crystal & space group & method & result \\
\hline
Ag$_3$Au$_7$Al$_2$ & No. 2 & r²SCAN & Ag 4d orbital occupancy per atom 9.9; band center ε_4d − E$_F$ of occupied Ag states -4.59 eV; Au 5d orbital occupancy per atom 9.7; band center ε_5d − E$_F$ of occupied Au states -4.77 eV; Al 3p orbital occupancy per atom 2.5; band center ε_3p − E$_F$ of occupied Al states -4.07 eV \\
NbRh$_5$Ga$_4$ & No. 123 & r²SCAN & ħω_p 4.45 eV; Fermi velocity v$_F$ (rms) 5.68 ×10⁵ m/s; figure of merit ρ$_{0λ}$ 16.3 ×10⁻¹⁶ Ω m²; lowest plasma frequency ω$_p$ 3.96 eV; maximum Drude plasma frequency 4.67 eV; product of resistivity and electron mean free path along the most favourable axis 14.8 ×10⁻¹⁶ Ω m² \\
Sr$_2$PdAl$_7$ & No. 115 & r²SCAN & free-carrier plasma energy without interband screening 4.38 eV; minimum principal-axis bare plasma energy ħω_p,min 2.91 eV; first (lowest) plasmon energy 12.87 eV; quasi-static Q$_{LSPR}$ (−ε$_1$/ε$_2$) at 633 nm 0.02; absorptance averaged over the solar spectrum in the opaque limit 40 %; luminous transmittance of a 10 nm thick film 18 % \\
Hf2ZrZnN & Cmcm & r²SCAN & heat of formation -1.0 eV atom⁻¹ \\
CaPd$_5$As$_2$ & No. 71 & r²SCAN & elastic shear modulus 32.2 GPa; modulus of elasticity 88.6 GPa; lateral contraction ratio ν 0.38; calculated density 8.57 g/cc; incompressibility K 117 GPa; universal elastic anisotropy (A$_U$) 0.88 \\
CuCd(SeO$_3$)$_2$ & No. 14 & r²SCAN & bulk-to-shear modulus ratio 2.41; speed of sound (longitudinal) 3.62 km/s; transverse sound velocity 1.87 km/s; average elastic wave velocity v$_m$ 2.09 km/s; T$_{Debye}$ 257 K; theoretical minimum κ$_L$ 0.69 W/mK \\
LiTlNpCl$_6$ & No. 163 & r2SCAN+U & unsigned on-site spin magnetic moment (Np, w/ SOC) 2.73 μ_B; total spin magnetization with SOC 2.87 μB per formula unit \\
cuprorivaite (calcium copper silicate) & - & r2SCAN+U & Curie–Weiss temperature -0.090 K \\
tantalum dioxide & No. 61 & r²SCAN & absorptance averaged over the solar spectrum in the opaque limit 65 %; luminous transmittance of a 10 nm thick film 41 %; width of the hyperbolic region 0.00 eV; mean interband ε″ (800–2500 nm) 2.6 \\
CsTaOCl$_4$ & No. 5 & r2SCAN+rVV10 & CBM effective mass 2.50 m₀ \\
CaP2N4 & Cc & r²SCAN & CBM effective mass 1.10 m₀ \\
W$_3$TeO$_{12}$ & No. 1 & r2SCAN with spin–orbit coupling & spin splitting ΔE$_{VB}$ 2 meV; conduction band spin-splitting energy 27 meV; spin-splitting coefficient α for conduction electrons 0.35 eV Å \\
BaSrCr2O8 & R-3 & r²SCAN & energy separation between the two highest valence bands 0.00 eV \\
Ag$_2$MgTiSe$_4$ & No. 82 & r²SCAN & r2SCAN band gap without spin-orbit coupling 1.34 eV \\
K$_2$HfBr$_5$Cl & No. 107 & r2SCAN+rVV10 & effective hole mass parallel to the ab plane 1.6 m₀; m$_h$* along c 1.2 m₀ \\
Na$_2$PbUF$_8$ & No. 47 & HSE & magnitude of the largest U magnetic moment within atomic spheres 1.69 μ_B \\
nickel(III) phosphate & No. 33 & r2SCAN+U & CBM effective mass 30.00 m₀ \\
ZrIr6Zn5 & Cmmm & r²SCAN & density of states at the Fermi level with spin-orbit coupling 0.40 per eV per atom; binding energy per atom relative to free atoms (SOC included) 4.64 eV atom⁻¹ \\
O3-type sodium cobalt oxide & - & r2SCAN+U shifted to the HSE06 gap & E$_{onset}$ (direct absorption, α = 1/μm) 4.21 eV; calculated absorption edge offset above E$_g$ 0.11 eV; E$_{onset}$ (direct absorption, α = 10/μm) 4.38 eV; direct-transition absorption coefficient α(589 nm) 0.00 per μm; maximum theoretical PV efficiency for a 0.5-micrometer-thick absorber (direct absorption only) 0.0 % \\
CsMn2PuCl8 & R-3 & r2SCAN+U+rVV10 shifted to the HSE06 gap & E$_{onset}$ (direct absorption, α = 1/μm) 5.03 eV; calculated absorption edge offset above E$_g$ 1.31 eV; E$_{onset}$ (direct absorption, α = 10/μm) 6.27 eV; direct-transition absorption coefficient α(589 nm) 0.00 per μm; maximum theoretical PV efficiency for a 0.5-micrometer-thick absorber (direct absorption only) 0.0 % \\
NbNiB & Cmcm & r²SCAN & Nb 4d orbital occupancy per atom 4.2; band center ε_4d − E$_F$ of occupied Nb states -3.31 eV; Ni 3d orbital occupancy per atom 8.8; band center ε_3d − E$_F$ of occupied Ni states -1.98 eV; B 2p orbital occupancy per atom 2.5; band center ε_2p − E$_F$ of occupied B states -4.64 eV \\
La$_3$Ag$_2$Zn$_7$ & No. 166 & r²SCAN & La-5d N(E$_F$) per eV per La atom 1.16; La-4f N(E$_F$) per eV per La atom 0.14; Ag-4d N(E$_F$) per eV per Ag atom 0.046; Zn-3d N(E$_F$) per eV per Zn atom 0.012 \\
Sr$_3$Ga$_3$N$_5$ & No. 2 & r²SCAN & hole effective mass at 37° from the normal to the ac plane 0.74 m₀; m$_h$* (18° from a) 1.8 m₀; hole effective mass m$_h$* at 33° from [010] 9.9 m₀ \\
C$_{11}$H$_{13}$CrNO$_5$S & No. 2 & r2SCAN with spin–orbit coupling & spin splitting ΔE$_{VB}$ 0.00 meV; coefficient α of the SOC-induced valence-band spin splitting 0.00 eV Å; conduction band spin-splitting energy 0.00 meV; spin-splitting coefficient α for conduction electrons 0.00 eV Å \\